Simulation summary

Q: What does r²SCAN give for AuCoPd6 in P4/mmm, tetragonal?
A: The main component Vzz of the EFG tensor at Au is 1.26 ×10²¹ V/m² and the EFG asymmetry (Au) is 0.00.